DFT results

formula & space group & case & theory & remark & E_f [eV] \\
\hline
L21 ZrFe2Si & - & neutral zirconium-site vacancy, 32-atom cell, from the pure elements & MACE-MPA-0 (machine-learned potential) & - & 1.53 \\
Sn5Ge2Si5 & P3m1 & neutral silicon antisite on the germanium site (site 2 of 2), 36-atom cell, from the pure elements & DFT-HSE06 & doubtful: it includes the strain energy of another functional's geometry & 0.13 \\
Rh-Cu compound Rh3Cu5 & R-3m & neutral rhodium-site vacancy, 32-atom cell, Rh-rich & r2SCAN+D3(BJ)-ATM & - & 1.25 \\
Ti2CGe MAX phase & P63/mmc & neutral native carbon interstitial, 32-atom cell, from the pure elements & DFT-r2SCAN & doubtful & 2.73 \\
Mg2Co3Ga & R-3m & neutral Mg-on-Ga antisite, 24-atom cell, from the pure elements & TM & doubtful: it includes the strain energy of another functional's geometry & 1.55 \\
radium silver tin selenide (RaAg2SnSe4) & I222 & neutral selenium antisite on the tin site, 32-atom cell, from the pure elements & PET-MAD-S 1.6 (machine-learned potential) & - & 2.73 \\
Cd3SSe2 & P3m1 & neutral cadmium-site vacancy (site 6 of 6), 36-atom cell, from the pure elements & PET-MAD-S 1.6 (machine-learned potential) & - & 3.51 \\
NbWSi3C5 & P3m1 & neutral carbon-site vacancy (site 4 of 5), 40-atom cell, from the pure elements & MACE-MPA-0 (machine-learned potential) & - & 0.11 \\
AgCu2Al2 & P4/mbm & neutral Al-on-Ag antisite, 40-atom cell, from the pure elements & DFT-PBEsol & - & 0.36 \\
InCoTiS3 & P21/m & neutral Co vacancy, 36-atom cell, from the pure elements & DFT-HSE06 & doubtful: it includes the strain energy of another functional's geometry & 0.79 \\
Hf-Cu-Zn compound Hf6CuZn5 & C2/m & neutral hafnium antisite on the zinc site (site 3 of 3), 24-atom cell, from the pure elements & DFT-HSE06 & doubtful: it includes the strain energy of another functional's geometry & 1.92 \\
La-Pt-Sn compound La5Pt2Sn & Fmmm & neutral tin antisite on the platinum site (site 2 of 2), 32-atom cell, from the pure elements & r2SCAN+SOC & doubtful: it includes the strain energy of another functional's geometry & 0.98 \\
scandium aluminum nitride (ScAl5N6) & P-4m2 & neutral scandium-site vacancy, 48-atom cell, from the pure elements & DFT-PBEsol & - & 8.89 \\
CuGa4Al & I4/mcm & neutral Cu interstitial, 24-atom cell, from the pure elements & PET-OMat-S (machine-learned potential) & - & 0.30 \\
La2AgGa2 & C2/m & neutral Ga vacancy (9-fold site), 30-atom cell, from the pure elements & DFT-r2SCAN & - & 1.97 \\
ThFe2Ge2 & I4/mmm & neutral Fe-on-Ge antisite, 25-atom cell, from the pure elements & DFT-r2SCAN & doubtful: it includes the strain energy of another functional's geometry & 1.15 \\
SnGeS2Se2 & P3m1 & neutral selenium antisite on the germanium site, 24-atom cell, from the pure elements & DFT-r2SCAN & doubtful: it includes the strain energy of another functional's geometry & 1.24 \\
ZrNbCAs & P-3m1 & neutral arsenic-site vacancy, 32-atom cell, from the pure elements & optB88-vdW & doubtful: it includes the strain energy of another functional's geometry & 2.79 \\
GeSi7C7Sn & Cm & neutral carbon-site vacancy (site 5 of 7), 48-atom cell, from the pure elements & DFT-HSE06 & doubtful: it includes the strain energy of another functional's geometry & 1.42 \\
Rb2NaAlH6 & Fm-3m & neutral H interstitial, 40-atom cell, from the pure elements & DFT-PBEsol & - & 1.81 \\
indium gallium aluminum arsenide (InGa3Al3As7) & R3m & neutral arsenic antisite on the aluminum site (site 3 of 3), 42-atom cell, from the pure elements & DFT-PBEsol & doubtful: it relaxed to a cell whose proportions differ from the given one's by over 8% & 2.17 \\
ZrPd3 & I4/mmm & neutral Pd-on-Zr antisite, 32-atom cell, Zr-rich & MACE-MPA-0 (machine-learned potential) & - & 3.58 \\
yttrium cobalt silicide (YCo2Si2) & I4/mmm & neutral yttrium-site vacancy, 25-atom cell, from the pure elements & DFT-r2SCAN & - & 4.75 \\
titanium vanadium carbide (Ti5VC3) & Cmmm & neutral vanadium-site vacancy, 36-atom cell, from the pure elements & vdW-DF2 & doubtful: it includes the strain energy of another functional's geometry & 3.57 \\
calcium platinum boride (CaPt3B) & P-6m2 & neutral calcium antisite on the platinum site, 30-atom cell, from the pure elements & DFT-PBEsol & - & 2.08 \\
Au-Ag-Cu compound AuAgCu2 & Pmmm & neutral silver antisite on the copper site, 32-atom cell, from the pure elements & DFT-PBEsol & - & 0.14 \\
In4Ga2P5As & Cm & neutral P vacancy (site 5 of 5), 36-atom cell, from the pure elements & DFT-r2SCAN & - & 3.10 \\
Ba-Ag-Cu compound Ba2AgCu & P-1 & neutral carbon interstitial, 32-atom cell, from the pure elements & DFT-HSE06 & doubtful: it includes the strain energy of another functional's geometry & 1.97 \\
Ru2Cu3Al10 & P-1 & neutral Al-on-Cu antisite (site 2 of 2), 30-atom cell, from the pure elements & PET-OMat-S (machine-learned potential) & - & 0.80 \\
PtGeTe & Pca21 & neutral platinum antisite on the germanium site, 24-atom cell, from the pure elements & r2SCAN+SOC & doubtful: it includes the strain energy of another functional's geometry & 2.22 \\
Ta-Mo-Rh compound Ta2MoRh9 & P4/mmm & neutral molybdenum-site vacancy, 48-atom cell, from the pure elements & DFT-r2SCAN & - & 2.16 \\
ordered GaAs0.5Sb0.5 & P1 & neutral antimony-site vacancy (site 4 of 4), 48-atom cell, from the pure elements & DFT-PBEsol & doubtful & 2.12 \\